| Formula | System | Method | Remark | Energy of the transition state relative to the neutral passivated site alone and a hole at the valence edge of In0.5Ga0.5As [eV] | Energy of the final state relative to the neutral passivated site alone and a hole at the valence edge of In0.5Ga0.5As [eV] |
|---|---|---|---|---|---|
| As dangling bond (backed by one Al, one Ga and one In) near the interface of Al2O3 on As-terminated In0.5Ga0.5As(001) | 1.1 Å into the In0.5Ga0.5As from interface 1, the upper As-terminated (001) face of In0.5Ga0.5As against Al2O3, total charge +1, reaction: As-H → bare As + H in a nearby bond | HISS | one path at one site in one model; the bonds that change differ from those named; may include a change elsewhere in the stack; not checked against measurements | 1.46 | 0.55 |